Calculated properties

We ran rev-vdW-DF2 on adsorbed CNH on the Al-terminated ZrAl<sub>3</sub>(110) slab in the D0₂₃ structure and found that its net QTAIM charge on the adsorbate is -2.25 e, its adsorption-induced work function change at a coverage of one adsorbate per 1.47 nm² is -0.14 eV and its highest unscaled harmonic adsorbate frequency ω<sub>max</sub> is 3281 cm⁻¹.
When gaseous Rh(cyclo[C(CH2CH2)CHCHCHCH])(CO)2 is calculated with ωB97X-D3(BJ), the total dipole moment is 2.63 D.
We ran r2SCAN+rVV10 on Zn<sub>0.67</sub>Mg<sub>0.33</sub>O in the flat-layer P6_3/mmc-type hexagonal structure (planarity imposed), 16.7% of cation sites occupied by Sr (relaxed lattice parameters and positions (zero stress), one Zn<sub>24</sub>Mg<sub>16</sub>Sr<sub>8</sub>O<sub>48</sub> SQS, no configurational averaging) (remark: the same calculation in HSE06 missed its lab check) and found that its calculated electronic band gap (counting any defect levels) is 2.10 eV.
We ran r2SCAN+rVV10 on P21/c HfO<sub>2</sub> co-doped with 12.5% Al and 6.25% Si on the cation sublattice, charge-compensated by vacancies on 3.12% of O sites (relaxed lattice parameters and positions (zero stress), one Hf<sub>26</sub>Al<sub>4</sub>Si<sub>2</sub>O<sub>62</sub> SQS, no configurational averaging) (remark: not checked against measurements) and found that its energy above the polar orthorhombic phase (Pca2_1) is -77.9 meV per formula unit.
When diffusion of the interstitial N along the coincidence interface of Al3Sc(111) with Ti-terminated TiN(111) (1:4 coincidence cell, rotation angle 0°, TiN strained by -3.4% and -3.4%) is calculated with DFT-r2SCAN (remark: this method missed its lab check; an idealized interface), the migration barrier E<sub>m</sub>, [10-1] direction is 1.70 eV, the migration barrier E<sub>m</sub>, [-12-1] direction is 1.70 eV, the lowest-direction migration energy relative to bulk is 0.64 eV and the migration barrier in the easiest direction minus the bulk's, plus the segregation energy is -0.41 eV.
We ran HSE06 (relaxed in HSE06) on an O vacancy in amorphous In-Sn-Zn oxide (In:Sn:Zn = 1:1:1) (mean over sites, Fermi level at the conduction band minimum, against ½O2) (remark: a learned potential made the glass; not checked against measurements; some of its traps are shallow in r2SCAN, and may ionise in a larger cell) and found that its formation energy at charge 0 is 3.34 eV.
We ran DD-PBE0 on HSE06 geometries on a Fe-on-Si substitution in 3C-silicon carbide (F-43m) (3C polytype, charge +2, spin 1, about Td symmetry, nucleus: Si with 4 C at 1.88 to 1.90 Å, 6.17 Å from the atom with the most spin, mean of 12 alike) (remark: may be spin-contaminated; the isotropic part lacks core polarization) and found that its isotropic hyperfine constant a(²⁹Si) is -0.88 MHz and its A<sub>dip</sub>(²⁹Si) (A∥ = A<sub>iso</sub> + 2A_dip) is 0.04 MHz.
We ran r2SCAN with half a core hole on an O atom (neighbours Ga at 1.85 Å (which has 4 O), Ga at 1.87 Å (4 O), Zn at 2.00 Å (4 O)) in amorphous oxide of Ga and Zn in the atomic ratio 5:1 (sample 7, generated by quenching, no defect introduced, smeared by 1 eV, energy axis anchored to the peak position measured for ZnO) (remark: such values missed their lab check; a learned potential made the glass) and found that its oxygen K-edge photoabsorption onset (defined by σ reaching 0.25 Mb) is 532.80 eV, its normalized first moment of the O K-edge XAS spectrum over 528–548 eV is 538.91 eV, its energy position of peak 1 of 2 in the O K-edge X-ray absorption near-edge structure is 536.0 eV and its energy of the 2nd of 2 maxima in the oxygen K-edge X-ray absorption spectrum is 539.5 eV.
When Ge on Al's site next to a vacancy of O in α-Al2O3 (R-3c) (net spin 1 μB at charge +2 and 0 μB at charge +1) is calculated with HISS (remark: one charge is never the lowest (negative U); such values missed their lab check), the lattice relaxation energy in charge state +2, starting from the relaxed structure of charge state +1 is 2.10 eV, the Huang-Rhys parameter for charge state +2, from the relaxed geometry of charge state +1 is 50, the effective mode energy in charge state +2, one-dimensional +2/+1 configuration coordinate is 37 meV, the lattice relaxation energy in charge state +1, starting from the relaxed structure of charge state +2 is 1.94 eV, the Huang-Rhys parameter for charge state +1, from the relaxed geometry of charge state +2 is 57 and the effective mode energy in charge state +1, one-dimensional +2/+1 configuration coordinate is 29 meV.
When gas-phase ligand exchange between SnH<sub>2</sub>Cl<sub>2</sub> and SiH<sub>4</sub> to form SnH<sub>3</sub>Cl and SiH<sub>3</sub>Cl is calculated with transition-state theory with Eckart tunneling on ωB97M-V//ωB97X-D3(BJ) (remark: not checked against measurements), the decadic logarithm of the fraction of reactive collisions in the infinite-pressure limit at 100 °C is -22.9, the decadic logarithm of the fraction of reactive collisions in the infinite-pressure limit at 200 °C is -18.9, the decadic logarithm of the fraction of reactive collisions in the infinite-pressure limit at 300 °C is -16.2 and the decadic logarithm of the fraction of reactive collisions in the infinite-pressure limit at 400 °C is -14.3.
We ran r2SCAN+rVV10//rev-vdW-DF2 on the reaction SiH4* + F* → SiH3* + HF* on Si-terminated tetragonal WSi2(112) precovered with 16.9 F per nm² (1.24 nm² cell) (remark: the same calculation in rev-vdW-DF2 missed its lab check on clean surfaces' barriers; the surface itself rearranges; the layer rearranges into a higher form than its reference, and a lower one may exist; the layer has a lower arrangement that the search missed; may include a further rebuilding of the surface) and found that its reverse E<sub>a</sub> relative to isolated adsorbed products is 1.23 eV.
We ran r2SCAN+rVV10 on rescaled rev-vdW-DF2 geometries on atomic phosphorus incorporated interstitially just below the Si-terminated (011) facet of IrSi (axis order b < a < c, 1.3 nm⁻² of P, most stable site (depth ≤ 2.15 Å)) (remark: the same calculation in rev-vdW-DF2 missed its lab check on pure metals; a host atom moved far off its site; metastable, as a structure with a displaced host atom lies over 1 eV lower) and found that its formation energy of absorbed P from gas-phase PH<sub>3</sub> with 3/2 H<sub>2</sub>(g) as by-product (negative means exothermic) is 1.42 eV and its relative energy (on-surface phosphorus taken as zero) is 2.25 eV.
We ran DFT-HSE06 on nitrogen substituting for oxygen near the interface of amorphous HfO<sub>2</sub> on amorphous InGaZn<sub>4</sub>O<sub>7</sub> (interface 2, depth 5.5 Å into a-HfO<sub>2</sub>, 4 hafnium neighbors) (remark: one site in one model; shallow levels aren't counted; includes a wider rearrangement of the stack; a more oxidized form may be more stable) and found that its stable charge state at the a-InGaZn<sub>4</sub>O<sub>7</sub> VBM is 5 e and its charge state of lowest formation energy at the conduction band minimum of amorphous InGaZn<sub>4</sub>O<sub>7</sub> is -1 e.
We ran DFT-r2SCAN on the Mo-O pair (Mo<sub>In</sub>–O<sub>i</sub>) in bixbyite indium(III) oxide (Ia-3) (charge +1, C1 symmetry, local vibrational mode: the 2nd highest of 6) (remark: its lab check passed, but had no case like this) and found that its harm. freq. is 719 cm⁻¹, its harmonic frequency ω with the defect oxygen atom labeled as ¹⁸O instead of ¹⁶O is 712 cm⁻¹ and its harmonic LVM frequency (¹⁸O instead of ¹⁶O on one atom 2.40 Å away from the defect oxygen) is 703 cm⁻¹.
We ran HSE06 ΔSCF on an O atom (bonded to 2 Si at 1.64 to 1.65 Å with an angle of 133°; 1.5 Å from the defect's centre; 0.9 Å into the amorphous SiO2 from the interface at the Si face (0001) of 4H-SiC) at an O vacancy with added H (charge -1; 1.6 Å into the amorphous SiO2 from the interface at the Si face (0001) of 4H-SiC) in a stack of nitrided SiO2 on the polar faces of 4H-SiC (remark: atoms' shifts narrowly missed their lab check; one small model of the interface; a lower structure may be missing) and found that its O 1s core-level shift (CLS) referenced to the same atom in the defect-free cell is -0.67 eV.
When the reaction vtms* → Si(CH3)3* + CH2CH* on Al/Cu-terminated η2-CuAl(001) (axes b < c < a) (vtms: vinyltrimethylsilane, SiC5H12) is calculated with RPBE//rev-vdW-DF2, the activation energy from the adsorbed reactant is 1.75 eV and the E<sub>TS</sub> − E(gas-phase reactant) is 1.09 eV.
When a Ga atom (with a share of the trapped electrons; neighbours O at 1.92, 1.93 and 1.94 Å; nearest metal Zn at 2.45 Å; 1.74 Å from the defect) at an O vacancy (charge 0; the missing O was bonded to 1 In, 1 Ga and 1 Zn; nearest metals Ga at 1.7 Å, Zn at 1.8 Å, Zn at 2.6 Å, In at 2.9 Å and Ga at 3.7 Å) in amorphous indium gallium zinc oxide with an atomic ratio of In:Ga:Zn = 2:1:2 is calculated with HSE06 ΔSCF on r2SCAN geometries (remark: not checked against measurements; a learned potential made the glass), the ΔBE(Ga 2p) relative to the Ga mean in the defect-free film is -0.63 eV.
We ran r2SCAN+rVV10//rev-vdW-DF2 on the dissociation of adsorbed Al(CH<sub>3</sub>)F into adsorbed Al(CH<sub>3</sub>) and F on Rh(100) (remark: the same calculation in rev-vdW-DF2 missed its lab check) and found that its activation energy from the adsorbed reactant is 1.17 eV.
We ran HSE06 ΔSCF on r2SCAN geometries on the Al-Si pair (Al<sub>La</sub>–Si<sub>La</sub>) in hexagonal lanthana (charge -1, atom: O with 1 Si at 1.72 Å and 3 La at 2.54 to 2.80 Å, 1.7 Å from the defect) (remark: such values missed their lab check) and found that its O 1s binding energy shift with respect to the corresponding site in the pristine bulk is 0.60 eV and its O 1s BE shift referenced to the mean over O sites in the pristine host is 0.74 eV.
We ran B3LYP-D4/C-PCM on the aqueous cleavage of the Si-N bond of SiF3-N(SiH3)2 (a cluster model of silicon nitride) by HF (4 further explicit waters, etchant at 1 mol/L, associative path) (remark: this method missed its lab check; rough, as its top isn't a saddle; ωB97M-V's Si-N barriers are far below those from measured etch rates) and found that its increase in Gibbs energy at 25 °C across the pair of points setting the barrier in ωB97M-V is 34.5 kJ/mol.
We ran PBEsol ΔSCF on r2SCAN+rVV10 geometries on an N atom (bonded to C and W) of intact adsorbed W(NtBu)2(NMe2)2 on pristine iridium (111) substrate (adsorption density 0.63 nm⁻²) (remark: not checked against measurements; a charge-transfer final state, so the main line may lie higher) and found that its core-level N 1s binding-energy shift (relative to N bonded to C and W in gaseous W(NtBu)2(NMe2)2, after adding the adsorbate-free surface's work function) is 0.27 eV.
We ran B3LYP-D4/C-PCM on IM2 along the aqueous-phase pathway for Si–N bond breaking by the HF<sub>2</sub>⁻ anion in the Si(NH<sub>2</sub>)<sub>3</sub>-NH<sub>2</sub> cluster model of silicon nitride (2 further explicit waters, etchant at 1 mol/L, associative path; at this point: adduct) and found that its Si–N(leaving group) distance is 2.011 Å, its length of the new Si-F bond is 1.729 Å and its angle of the new bond relative to the bond to the leaving group is 179 °.
When gaseous GaCpMe2 (name: (cyclopentadienyl)dimethylgallium) is calculated with binary-encounter-Bethe (BEB) theory on G0W0 levels//ωB97X-D3(BJ) (remark: not checked against measurements), the σ<sub>ion</sub> (total, electron impact, 10 eV) is 0.612 Å², the σ<sub>ion</sub> (total, electron impact, 12 eV) is 1.67 Å², the σ<sub>ion</sub> (total, electron impact, 15 eV) is 4.07 Å², the σ<sub>ion</sub> (total, electron impact, 20 eV) is 8.98 Å², the σ<sub>ion</sub> (total, electron impact, 30 eV) is 15.9 Å² and the σ<sub>ion</sub> (total, electron impact, 50 eV) is 21.3 Å².
We ran r2SCAN on r2SCAN+rVV10 geometries on a surface Hf atom (bonded to 3 O and 3 F; 2.7 Å below the adsorbate-free surface's top heavy atom) beside intact adsorbed H2O2 on am-HfO<sub>2</sub> with a surface F concentration of 6.7 at./nm² (adsorption density 0.84 nm⁻²) (remark: one small patch, and a learned potential made the glass; the surface is metastable, as it has a lower form; a bond of the surface opens) and found that its ground-state QTAIM charge of Hf is 2.67 e and its QTAIM charge of Hf in the presence of the core hole, including the hole's charge is 2.83 e.
We ran RPBE on r2SCAN geometries on Au migration by the vacancy mechanism in VN (P-6m2) (on V's site, paired with a vacancy of V, rich limits set by the pure elements or spontaneous vacancies, ignoring other compounds) (remark: the same calculation in r2SCAN missed its lab check; a structure wasn't relaxed in its final electronic state; diffusion in real samples may be far faster) and found that its diffusion activation energy at the equilibrium vacancy concentration under V-rich conditions is 6.24 eV and its diffusion activation energy at the equilibrium vacancy concentration under N-rich conditions is 4.29 eV.
We ran HSE06 on r2SCAN geometries on an O atom (bonded to 2 Ga and 2 Zn; to 2 Ga and 1 Zn without the defect; 3.45 Å from the defect) at an O vacancy holding one H (charge +1; as H on metal; the missing O was bonded to 2 Ga and 2 Zn; nearest metals Ga at 1.8 Å, Ga at 1.9 Å, Zn at 2.5 Å, Zn at 2.7 Å and Zn at 3.3 Å) in amorphous indium gallium zinc oxide with an atomic ratio of In:Ga:Zn = 1:1:4 (remark: such values missed their lab check; a learned potential made the glass; includes a lasting rearrangement of the glass) and found that its ¹⁷O quadrupolar coupling constant C_Q is 4.03 MHz.
We ran r2SCAN-D4/SMD//B3LYP-D4 with no outer waters on the aqueous conversion of [Ca(C2H3O2)(OH)(H2O)4] (distorted capped octahedral, singlet, ligand bound by 2 carboxyl O) to [Ca(C2H3O2)(OH)(H2O)5] (capped trigonal prismatic, singlet, ligand bound by 1 carboxyl O) (balanced by liquid water; ligand, in any protonation state: acetate) (remark: not checked against measurements) and found that its standard Gibbs free energy change at 25 °C is 1.4 kJ/mol.
We ran rev-vdW-DF2 on the band of the Si-O stretch of O bonded to three Mo and Si (mixed with the symmetric Mo-O stretch of O bonded to three Mo and Si; one mode per cell) at the reacting site after the step SiMe3(NMe2) → SiMe3* + NMe2* on Mo(110), with half a layer of O in threefold hollows (2×1) (1.1 nm² cell) (remark: not checked against measurements; the product may have lower forms) and found that its infrared intensity I<sub>⊥</sub> (per cell, field perpendicular to the surface plane) is 79 km/mol.
When the SnSSe-on-SnSe<sub>2</sub> bilayer, with the SnSSe layer ordered Se-Sn-S upward, going from AbC AcB to AbC BaC stacking by sliding (site order bottom to top, uppercase = anion, coherently strained layers) is calculated with rev-vdW-DF2 (remark: not checked against measurements), the lattice constant a is 3.797 Å, the change in the electrostatic potential offset (upper vacuum plateau minus lower) is -44.2 mV and the switchable 2D polarisation (half the magnitude of the change in vertical dipole per unit area) is 0.196 pC/m.
We ran LAK on r2SCAN geometries on an O atom (neighbours Zn at 2.05 Å (which has 4 O), Zn at 2.10 Å (4 O), In at 2.13 Å (3 O), In at 2.16 Å (5 O); 3.5 Å from the defect) at an O vacancy holding one H (charge 0; as H on metal; the missing O was bonded to 3 In and 1 Zn; nearest metals In at 1.9 Å, In at 2.4 Å, Zn at 2.5 Å, In at 2.6 Å and Zn at 3.6 Å) in amorphous indium gallium zinc oxide with an atomic ratio of In:Ga:Zn = 4:2:3 (remark: a learned potential made the glass; it may ionize in a larger cell; this form is never the stable one in HSE06) and found that its s-orbital spin population in the atom's PAW sphere is 0.006 electrons and its α minus β p-electron population in the atom's PAW sphere is 0.061 electrons.
When the dissociation of adsorbed SiHCl<sub>3</sub> into adsorbed SiHCl<sub>2</sub> and Cl on the Br-covered, Si-terminated Mo<sub>3</sub>Si(110) surface (7.4 Br nm⁻²) (slab cell with a surface area of 1.35 nm²) is calculated with RPBE//rev-vdW-DF2 (remark: the barrier may be too high, as the path starts above the reactants' lowest state; the layer rearranges into a higher form than its reference, and a lower one may exist; a lower path may have been missed), the E<sub>TS</sub> − E(gas-phase reactant) is 3.67 eV.
When the reaction AlH(CH3)2* → AlH(CH3)* + CH3* on Al-terminated RuAl(100) precovered with 22.3 Ru per nm² (1.07 nm² cell) is calculated with harmonic transition-state theory on optB88-vdW//rev-vdW-DF2 (remark: the same calculation in rev-vdW-DF2 missed its lab check on clean surfaces' barriers; a bond is so stretched that an adsorbate may be little more than its pieces; the program warned about an electronic state; the surface itself rearranges; the layer rearranges into a lower form than its reference; the layer has a lower arrangement that the search missed; the layer is metastable; further bonds break past the saddle), the log10 k<sub>b</sub> (s⁻¹ per site, unit coverages) at 300 °C is 7.5.